## InGa4PAs4 [R3m]
r2SCAN results
average volume per atom: 23.4 A^3/atom